- TaNbTe$_4$Se$_4$ (P2, monoclinic): PBE+SOC (remark: doubtful: it includes the strain energy of another functional's geometry) energy of mixing from TaNbTe8 and TaNbSe8 in the P422 structure -6.497 meV/atom